AsScSeZn (space group R3m)
functional: hybrid DFT (HSE06)
theoretical smallest direct gap: 2.651 eV
hole mass (harmonic mean over directions): 1.497 m_e

Br4CsInRb2 (space group P2/m), +3.6% [010] uniaxial strain
functional: hybrid DFT (HSE06)
theoretical smallest direct gap: 4.085 eV

AuCsO (space group Cmcm)
functional: DFT (PBEsol)
theoretical smallest direct gap: 1.617 eV

Al4InSb5 (space group I-4m2)
functional: DD-r2SCANH
theoretical smallest direct gap: 1.771 eV

GeO4Pt (space group I41md)
functional: hybrid DFT (HSE06)
theoretical smallest direct gap: 2.886 eV

In2AlP2As (space group I-4m2), -1.6% biaxial strain in the (001) plane
functional: hybrid DFT (HSE06)
theoretical smallest direct gap: 1.759 eV

Rb2ThCl4IBr (space group Cm)
functional: r2SCAN+rVV10+SOC
theoretical smallest direct gap: 4.137 eV

Ag2Br4InNa (space group P2/m), keeping the K2NaInBr4 lattice
functional: rev-vdW-DF2
theoretical smallest direct gap: 2.280 eV

Cd5HgS6 (space group P31m), on the lattice of Cd5HgSe6
functional: hybrid DFT (HSE06)
theoretical smallest direct gap: 1.555 eV

AuNSr2 (space group R3m)
functional: GW (G₀W₀@r2SCAN)
theoretical smallest direct gap: 1.165 eV

AlAs6In6Sb (space group R3m)
functional: HISS+SOC
remark: doubtful: the gap is so narrow that the bands may be crossed or inverted
theoretical smallest direct gap: 0.045 eV

Al5GaN6 (space group P3m1), -1% [0001] uniaxial strain
functional: DFT (PBEsol)
theoretical smallest direct gap: 3.277 eV

potassium metaniobate (space group P4mm), -1.5% [001] uniaxial strain
functional: DFT (r2SCAN)
theoretical smallest direct gap: 2.857 eV

CuLuO2 (space group P63/mmc), (10-10)-plane biaxial strain: -1.5%, cell clamped out of plane
functional: PBEsol+D3(BJ)
theoretical smallest direct gap: 2.535 eV

monocalcium silicate (space group Imma)
functional: hybrid DFT (HSE06)
theoretical smallest direct gap: 6.037 eV

As5Ga2In3 (space group R3m), biaxial ε∥ = +3%, (0001) plane
functional: hybrid DFT (HSE06)
theoretical smallest direct gap: 0.387 eV

AtSY (space group P21/m), keeping the BiSAt lattice
functional: HSE03
theoretical smallest direct gap: 3.717 eV

SnPb3SeTe3 (space group R3m)
functional: r2SCAN+rVV10
theoretical smallest direct gap: 0.628 eV

BiGa2In2P3 (space group Cmm2)
functional: hybrid DFT (HSE06)
theoretical smallest direct gap: 0.249 eV

BrLa3O4 (space group P4/mmm)
functional: HISS
theoretical smallest direct gap: 4.721 eV

C2HfZr (space group R3m)
functional: PBEsol0
theoretical smallest direct gap: 1.459 eV

Cl2HgO2Sn2 (space group C2/m)
functional: hybrid DFT (HSE06)
theoretical smallest direct gap: 2.886 eV

H2CdO2 (space group Cm), +3% biaxial strain in the (001) plane
functional: revPBE0
theoretical smallest direct gap: 4.377 eV

BHN2Sr2 (space group R-3m)
functional: hybrid DFT (HSE06)
theoretical smallest direct gap: 4.050 eV

AgCdH6Ir (space group F-43m), keeping the NaCdIrH6 lattice
functional: DSH
theoretical smallest direct gap: 4.918 eV

Sr3Li2Mg2P4 (space group P-3m1)
functional: hybrid DFT (HSE06)
theoretical smallest direct gap: 2.450 eV
hole mass (harmonic mean over directions): 0.402 m_e
shear modulus (Hill average): 41.67 GPa
Young's modulus (Hill average): 98.75 GPa
elastic constant C11: 113.5 GPa
elastic constant C12: 26.47 GPa

AlN2Sc (space group P4/mmm), (001)-plane biaxial strain: +2.4%, cell clamped out of plane
functional: DD-r2SCANH
theoretical smallest direct gap: 1.940 eV

GeSe6Sn2 (space group C2/m)
functional: HISS
theoretical smallest direct gap: 1.136 eV

magnesium carbodiimide (space group R-3m), pressure: 16 GPa
functional: HSE06@PBE
theoretical smallest direct gap: 6.197 eV

wolframite indium orthotantalate (space group P2/c), biaxial ε∥ = +0.5%, (001) plane
functional: hybrid DFT (HSE06)
theoretical smallest direct gap: 5.530 eV
energy relative to the unstrained cell: 0.565 meV/atom
mean in-plane stress, positive in tension: 1.488 GPa

AgGeRhS4 (space group Imma)
functional: GW (G₀W₀@r2SCAN)
theoretical smallest direct gap: 1.522 eV

Ga2SiTe (space group I-42d), -2% [001] uniaxial strain
functional: hybrid DFT (HSE06)
theoretical smallest direct gap: 1.492 eV